Within DFT-r2SCAN, Ba$_3$LaZn$_4$ (P4/mmm) is found to have a mean net atomic charge of Ba from Bader analysis of 1.04 e, a mean net atomic charge of La from Bader analysis of 1.14 e and a mean net atomic charge of Zn from Bader analysis of -1.06 e.
Al$_2$O$_8$PbTi$_2$ (P$\bar{3}$) was studied in r²SCAN shifted to the HSE06 gap, where its ordinary refractive index at 589 nm equals 1.86 and its refractive index along the c axis at 589 nm equals 1.91.
K3Cu2HP4O14 (P-1) was studied in DFT-r2SCAN, where its elastic tensor component C$_{45}$ equals -5.0 GPa, its elastic tensor component C$_{46}$ equals 1.3 GPa and its elastic tensor component C$_{56}$ equals -6.8 GPa.
Br$_6$NaU (C2/c) was studied in r²SCAN+rVV10, where its average volume per atom equals 33.7 A^3/atom.
Within DFT-r2SCAN, Ni$_5$PdSbTe$_2$ (I4mm) is found to have a compression modulus of 110 GPa.
Cs$_2$F$_3$MnO$_4$S (P2$_1$/c) was studied in r²SCAN+U, where its dE_g/dP equals 0.5 meV/GPa, its calculated volumetric deformation potential of the energy gap equals -0.01 eV, its calculated slope of the minimum direct gap vs. ln(V/V$_0$) equals -0.16 eV, its volume scaling exponent of the magnetic moment equals 0.08 and its K equals 29.2 GPa.
Within DFT-r2SCAN, In$_3$Sr$_2$Zn (Pmm2) is found to have an average volume per atom of 29.1 A^3/atom.
Within DFT-r2SCAN, Al$_4$LaRh$_2$Sr (Amm2) is found to have an absorptive part of the interband relative permittivity at 3 eV of 11 and an absorptive part of the interband relative permittivity at 5 eV of 5.5.